Computed values

We ran GGA-PBEsol on NbCo₈ (Immm, No. 71) and found that its net moment is 1.08 μB per atom.

When the (11-20) surface of MnNiSn (P63/mmc) (8.6 Å film) is calculated with GGA-PBEsol, the net moment is 1.20 μB per atom.

When Ti₂Nb₂Mo₂CoCu (P-4m2, No. 115) is calculated with HSE, the net moment is 0.16 μB per atom.

We ran r²SCAN on the (100) surface of MnBiS₂Br (C2/m, No. 12) (12.5 Å film) (remark: not the ground state) and found that its net moment is 1.00 μB per atom.

We ran v2-sregTM on MgMn2Zn3Se6 (P-62m) and found that its net moment is 0.83 μB per atom.

We ran r²SCAN on the (010) surface of Ru₃Co₂Cu (Amm2, No. 38) (5.2 Å film) (remark: doubtful) and found that its net moment is 0.89 μB per atom.

We ran r²SCAN+D3(BJ) on the (11-20) surface of AcCuTeO₆ (P312, No. 149) (7.8 Å film) and found that its net moment is 0.07 μB per atom.

When Fe5CoRh2 (I4/mmm) is calculated with WC, the net moment is 2.21 μB per atom.

When a (110) film of MoMn2Al (about 8 Å thick, with Sn for the outermost Al) is calculated with r²SCAN (remark: doubtful), the net moment is 1.18 μB per atom.

When a (001) film of MnSi2 (about 15 Å thick, with Au for the outermost Si) is calculated with r²SCAN, the net moment is 0.57 μB per atom.

We ran GGA-PBEsol on the (0001) surface of Ru2Co5 (R-3m) (14.2 Å film) and found that its net moment is 1.10 μB per atom.

We ran BLYP on Ni6Co3Cu2Al (Immm) and found that its net moment is 0.59 μB per atom.

When the (10-10) surface of BaCoO2 (P3121) (6.6 Å film) is calculated with PBEsol+U+SOC, the net moment is 0.75 μB per atom.

When the (10-10) surface of Mn6Ge2P (P-62m) (16.4 Å film) is calculated with r²SCAN, the net moment is 2.09 μB per atom.

We ran rVV10 on Na₂ReI₆ (P-31m, No. 162) (remark: not the ground state) and found that its net moment is 0.33 μB per atom.

We ran GGA-PBEsol on Mo₄CoGaS₈ (F-43m, No. 216) and found that its net moment is 0.13 μB per atom.

When the (110) surface of FePt₂Au (P4/mmm, No. 123) (7.8 Å film) is calculated with r²SCAN, the net moment is 1.03 μB per atom.

We ran r²SCAN+rVV10 on SrMnTeO₆ (P312, No. 149) and found that its net moment is 0.33 μB per atom.

When the (101) surface of TaMn₅Al₄ (P4/mmm, No. 123) (11.7 Å film) is calculated with GGA-PBEsol, the net moment is 0.92 μB per atom.

We ran optPBE-vdW on the (101) surface of GdPdSb2 (P4/nmm) (8.0 Å film) and found that its net moment is 1.74 μB per atom.

When YMnFeGe2 (I-4m2) is calculated with r²SCAN+rVV10, the net moment is 1.19 μB per atom.

When RuCu₄Ni₄ (I4/mmm, No. 139) is calculated with rev-vdW-DF2, the net moment is 0.36 μB per atom.

We ran PBEsol+SOC on YMn₂PN (Cmcm, No. 63) and found that its net moment is 0.64 μB per atom.

When the (11-20) surface of La₂ZnVO₆ (R-3, No. 148) (8.4 Å film) is calculated with r²SCAN, the net moment is 0.10 μB per atom.

When Mg₂RuIrZn₂ (Pm, No. 6) is calculated with SOGGA, the net moment is 0.08 μB per atom.

We ran HSE on Ba2IrCuO6 (I4/m) (remark: doubtful) and found that its net moment is 0.20 μB per atom.

We ran r²SCAN on the (11-20) surface of Co₄Cu₃ (R-3m, No. 166) (6.2 Å film) and found that its net moment is 1.08 μB per atom.

When the (111) surface of K₂VBr₆ (Fm-3m, No. 225) (11.7 Å film) is calculated with HSE, the net moment is 0.11 μB per atom.

When the (010) surface of MnFe3Co2 (Cmmm) (17.9 Å film) is calculated with r²SCAN, the net moment is 2.50 μB per atom.

We ran GGA-PBEsol on a (0001) film of Co3Pd (about 8 Å thick, with Cu for the outermost Pd) and found that its net moment is 1.38 μB per atom.

When the (100) surface of GdMn₂Si₂ (I4/mmm, No. 139) (7.7 Å film) is calculated with GGA-PBEsol, the net moment is 2.20 μB per atom.

When Mn₂Zr₂CGe₂ (I4/mmm, No. 139) is calculated with HSE03, the net moment is 1.06 μB per atom.